DFT results

Pd2Si (space group P-62m), free-standing 0.96 nm diameter [2-1-10] nanowire, 33 atoms per repeat, as Pd22Si11 by r2SCAN meta-GGA (remark: this method missed its lab check on elements' work functions; partly reconstructed from the ideal cut) → WF 4.60 eV